DFT results

| crystal | symmetry | theory | remark | energy of mixing ΔE_mix (reference states: PbCdSn2Se4 and PbCdSn2S4, both in space group C2/m) [meV atom⁻¹] |
|---|---|---|---|---|
| PbCdSn2SeS3 | Cm | CAM-B3LYP | doubtful: it includes the strain energy of another functional's geometry | 2.429 |